- reaction CH3CH2C(O)CHCCHCH* + O* → CH3CH2C(O)CHCCHC* + OH* on the Ir(211) surface: RPBE//rev-vdW-DF2 activation barrier from the separately adsorbed reactants 1.75 eV
- HCOOH* + F* → HCOO* + HF* step on the (0001) surface of Ru: optB88-vdW//rev-vdW-DF2 (remark: the same calculation in rev-vdW-DF2 missed its lab check; a lower minimum lies just before the saddle; the top lies below the separated reactants or products) activation barrier from the separately adsorbed reactants -0.13 eV
- MoO$_{2}$(CH$_{3}$)I* + H* → MoO$_{2}$I* + CH$_{4}$* step on the (321) surface of Mo: r2SCAN+rVV10//rev-vdW-DF2 (remark: the same calculation in rev-vdW-DF2 missed its lab check; only an estimate, as no saddle converged) activation barrier from the separately adsorbed reactants 1.50 eV
- formation of 2 OH* from H$_{2}$O* and O* on the Cu(111) facet: RPBE//rev-vdW-DF2 (remark: a lower minimum lies just before the saddle) activation barrier from the separately adsorbed reactants 0.08 eV
- elementary step *SiI + *H → *HI + *Si on the Ni-terminated (100) surface of δ-phase Ni$_{2}$Si (b < a < c setting): optB88-vdW//rev-vdW-DF2 (remark: the same calculation in rev-vdW-DF2 missed its lab check; a bond is so stretched that an adsorbate may be little more than its pieces; a lower path, on which other bonds change too, may exist) activation barrier from the separately adsorbed reactants 1.16 eV
- surface reaction Al(N(CH$_{3}$)$_{2}$)3(ads) + IrCl(CO)$_{3}$(ads) → Al(N(CH$_{3}$)$_{2}$)3Cl(ads) + Ir(CO)$_{3}$(ads) on Al/Ir-terminated IrAl(110): r2SCAN+rVV10//rev-vdW-DF2 (remark: the same calculation in rev-vdW-DF2 missed its lab check; a much lower path may exist) activation barrier from the separately adsorbed reactants 1.24 eV
- AlH(CH$_{3}$)$_{2}$F* + RhF$_{5}$* → Rh(CH$_{3}$)F$_{5}$* + AlH(CH$_{3}$)F* on RhAl(110) (Al/Rh termination): rev-vdW-DF2 (remark: this method missed its lab check; a pose with a barely broken bond is lower; only an estimate, as no saddle converged) activation barrier from the separately adsorbed reactants 0.86 eV
- the reaction N2H4* + CH3O* → CH3OH* + NH2NH* on N-terminated ε-TaN(10-11): RPBE//rev-vdW-DF2 activation barrier from the separately adsorbed reactants 1.02 eV
- TaCl$_{5}$ + AlH$_{3}$ → AlH$_{3}$Cl + TaCl$_{4}$ reaction with all species adsorbed on Al-terminated Al$_{3}$Ta(110): RPBE//rev-vdW-DF2 activation barrier from the separately adsorbed reactants 0.65 eV
- RhCl(CO)$_{2}$_ads + AlH$_{3}$_ads → AlH$_{3}$Cl_ads + Rh(CO)$_{2}$_ads over Rh(111): RPBE//rev-vdW-DF2 activation barrier from the separately adsorbed reactants 0.90 eV
- surface reaction Al(CH$_{3}$CH(CH$_{2}$)CH$_{3}$)3(ads) + NiCl$_{2}$(ads) → Al(CH$_{3}$CH(CH$_{2}$)CH$_{3}$)3Cl(ads) + NiCl(ads) on Al/Ni-terminated NiAl(110): optB88-vdW//rev-vdW-DF2 (remark: the same calculation in rev-vdW-DF2 missed its lab check; DFT didn't follow the whole path) activation barrier from the separately adsorbed reactants 0.59 eV
- surface reaction SiH$_{4}$_ads + Cl_ads → SiH$_{3}$_ads + HCl_ads on Si-terminated Mo$_{3}$Si(110): optB88-vdW//rev-vdW-DF2 (remark: the same calculation in rev-vdW-DF2 missed its lab check) activation barrier from the separately adsorbed reactants 1.36 eV
- reaction CoH(tmeda)Cl* + H* → Co(tmeda)Cl* + H2* on Al/Co-terminated CoAl(110), tmeda: tetramethylethylenediamine: r2SCAN+rVV10//rev-vdW-DF2 (remark: the same calculation in rev-vdW-DF2 missed its lab check; the energy of spin polarization is rev-vdW-DF2's; the program warned about an electronic state; may be too high, as its change with spin is borrowed; the slab's lower magnetic state isn't used) activation barrier from the separately adsorbed reactants 1.97 eV
- WCl$_{5}$_ads + BH$_{2}$_ads → WCl$_{4}$_ads + BH$_{2}$Cl_ads over W(110): rev-vdW-DF2 (remark: this method missed its lab check; only an estimate, as no saddle converged) activation barrier from the separately adsorbed reactants 0.13 eV
- the reaction Ti(CH3)* + H* → Ti* + CH4* on Al-terminated Al3Ti(110): optB88-vdW//rev-vdW-DF2 (remark: the same calculation in rev-vdW-DF2 missed its lab check; the saddle is only one stage's, and another may be higher; DFT didn't follow the whole path) activation barrier from the separately adsorbed reactants 0.44 eV
- reaction SiCH3* + H* → CH4* + Si* on Si-terminated TaSi2(10-12): rev-vdW-DF2 (remark: this method missed its lab check) activation barrier from the separately adsorbed reactants 2.23 eV
- NH$_{3}$(a) + Br(a) → NH$_{2}$(a) + HBr(a) step on a β-Mo$_{2}$N(001) slab with both Mo and N in the terminating layer: optB88-vdW//rev-vdW-DF2 (remark: the same calculation in rev-vdW-DF2 missed its lab check; the program warned about an electronic state) activation barrier from the separately adsorbed reactants 2.02 eV
- reaction Al(CH3)3* + RuF5* → Al(CH3)3F* + RuF4* on the Al-terminated RuAl(100) surface: rev-vdW-DF2 (remark: this method missed its lab check; a lower minimum lies just before the saddle; DFT didn't follow the whole path) activation barrier from the separately adsorbed reactants 0.31 eV
- acac_ad + H$_{2}$O_ad → Hacac_ad + OH_ad on the (111) surface of Pt, Hacac: acetylacetone (enol), acac: acetylacetonate: r2SCAN+rVV10//rev-vdW-DF2 (remark: the same calculation in rev-vdW-DF2 missed its lab check; the top lies below the separated reactants or products) activation barrier from the separately adsorbed reactants 0.26 eV
- surface reaction Nb(CH$_{3}$)$_{3}$Cl$_{2}$_ads + H_ads → Nb(CH$_{3}$)$_{3}$Cl_ads + HCl_ads on Si-terminated NbSi$_{2}$(10-12): r2SCAN+rVV10//rev-vdW-DF2 (remark: the same calculation in rev-vdW-DF2 missed its lab check; a lower path, on which other bonds change too, may exist) activation barrier from the separately adsorbed reactants 1.89 eV
- reaction AlCl2* + CuI* → AlCl2I* + Cu* on the Al-terminated θ-CuAl2(001) surface: optB88-vdW//rev-vdW-DF2 (remark: the same calculation in rev-vdW-DF2 missed its lab check; the saddle is only one stage's, and another may be higher; DFT didn't follow the whole path) activation barrier from the separately adsorbed reactants 0.57 eV
- c-C5H5(a) + O(a) → c-[CCHCHCHCH](a) + OH(a) on Ni(111): rev-vdW-DF2 (remark: this method missed its lab check) activation barrier from the separately adsorbed reactants 1.54 eV
- the reaction Sc(Me-amd)* + H* → Sc* + HMe-amd* on Al/Sc-terminated Al3Sc(111), HMe-amd: N,N'-dimethylacetamidine, Me-amd: N,N'-dimethylacetamidinate: optB88-vdW//rev-vdW-DF2 (remark: the same calculation in rev-vdW-DF2 missed its lab check; the saddle is only one stage's, and another may be higher; the barrier may be too low, as DFT didn't follow the whole path; DFT didn't follow the whole path) activation barrier from the separately adsorbed reactants 2.40 eV
- the reaction MoF* + H* → Mo* + HF* on Si-terminated Mo5Si3(110): rev-vdW-DF2 (remark: this method missed its lab check; the saddle is only one stage's, and another may be higher; DFT didn't follow the whole path; the saddle is mainly another motion than the bond's breaking) activation barrier from the separately adsorbed reactants 2.34 eV